Simulation summary

Formula	System	Theory	Remark	Result
vacant oxygen site near the boundary between amorphous SiO2 and the (-201) face of β-phase Ga2O3	β-Ga2O3, 1.0 Å from interface 1	TASK	one site in one model; a metastable level in HSE06; the same calculation in HSE06 missed its lab check	(+2/+1) defect level above EV of β-Ga2O3 1.73 eV; (+1/0) defect level above EV of β-Ga2O3 1.53 eV
interstitial H near the β-Ga2O3(-201)/a-Al2O3 interface	0.2 Å into the β-Ga2O3 from interface 1, bonded to 1 O at charge +1, bonded to 3 Al at charge -1	TASK	one site in one model; a metastable level in HSE06; the same calculation in HSE06 missed its lab check	(0/-1) defect level above EV of β-Ga2O3 2.04 eV